First-principles data

crystal	space group	functional	remark	formation energy [eV/atom]
PdSe$_{2}$ (palladium diselenide)	Pbca, no. 61	optB88-vdW	doubtful: the cell's symmetry or starting geometry may have kept it from a lower structure	-0.22